Computed values

the gas-phase dissociative ionization e⁻ + SeH(OMe) → SeH + OCH3⁺ (rearranged) + 2 e⁻ by B2GP-PLYP-D3(BJ)//ωB97X-D3(BJ) (remark: not checked against measurements) → 0 K thermochemical threshold energy 9.28 eV
the gas-phase dissociative electron attachment e⁻ + BH2(PH3) → BH2⁻ + PH3 by PBE0-D3(BJ)//ωB97X-D3(BJ) (remark: not checked against measurements; a ground state's spin is unsure) → 0 K thermochemical threshold energy 1.31 eV
gas-phase dissociative ionization e⁻ + Ir(EtCp)(cod) → Ir(cod)⁺ + EtCp + 2 e⁻, cod: 1,5-cyclooctadiene by r²SCAN-D4//ωB97X-D3(BJ) (remark: not checked against measurements) → 0 K thermochemical threshold energy 10.60 eV
gas-phase dissociative ionization e⁻ + AlCl2(OSiMe3) → AlCl(OSiMe3) + Cl⁺ + 2 e⁻ by PBE0-D3(BJ)//ωB97X-D3(BJ) (remark: not checked against measurements) → 0 K thermochemical threshold energy 17.87 eV
gas-phase dissociative electron attachment e⁻ + SiH2(OEt) → SiH(OEt)⁻ + H by r²SCAN-D4//ωB97X-D3(BJ) (remark: not checked against measurements) → 0 K thermochemical threshold energy 1.96 eV
gas-phase dissociative ionization e⁻ + n-Si4H10 → SiH3SiH2SiH2SiH2⁺ (rearranged) + H + 2 e⁻, parent molecule: tetrasilane by r²SCAN-D4//ωB97X-D3(BJ) (remark: not checked against measurements) → 0 K thermochemical threshold energy 10.13 eV
gas-phase dissociative ionization e⁻ + ZrCl2(OiPr) → ZrCl(OiPr)⁺ + Cl + 2 e⁻ by r²SCAN-D4//ωB97X-D3(BJ) (remark: not checked against measurements) → 0 K thermochemical threshold energy 11.65 eV
gas-phase ion-pair formation e⁻ + Ti(NMe2)(OH) → Ti(NMe2)⁺ + OH⁻ + e⁻ by PBE0-D3(BJ)//ωB97X-D3(BJ) (remark: not checked against measurements) → 0 K thermochemical threshold energy 9.41 eV